KNa2SbCl6 (R3) / HSE / calculated widest gap near the Fermi level 4.532 eV / calculated gap between filled and empty levels 4.532 eV